{"formula": "Fe4Ir", "sg": "I4/m", "xc": "SevenNet-0 (machine-learned potential)", "volume [Å³/atom]": 11.9}